Calculated properties

When trigonal InO₆RhSb (space group #163) is calculated with r2SCAN meta-GGA, the states at Fermi level with spin-orbit coupling is 0.33 per eV per atom. When orthorhombic AcGa₃Sr (space group #63) is calculated with r2SCAN meta-GGA, the states at Fermi level with spin-orbit coupling is 0.55 per eV per atom. When monoclinic Ce₂Na₃PaS₆ (space group #12) is calculated with r2SCAN meta-GGA, the states at Fermi level with spin-orbit coupling is 0.72 per eV per atom. We ran r2SCAN+rVV10 on monoclinic PdSe₂Te₂ (space group #12) and found that its states at Fermi level with spin-orbit coupling is 0.38 per eV per atom. When rhombohedral AuBa₂Ga (space group #160) is calculated with r2SCAN+rVV10, the states at Fermi level with spin-orbit coupling is 0.67 per eV per atom. We ran r2SCAN meta-GGA on Ca8Pt2Bi (space group C2/m) and found that its states at Fermi level with spin-orbit coupling is 0.49 per eV per atom. When La8AsP3Te4 (space group R-3m) is calculated with r2SCAN+rVV10, the states at Fermi level with spin-orbit coupling is 0.44 per eV per atom. We ran r2SCAN meta-GGA on monoclinic Ag₃Au₆Pd₂ (space group #12) and found that its states at Fermi level with spin-orbit coupling is 0.31 per eV per atom.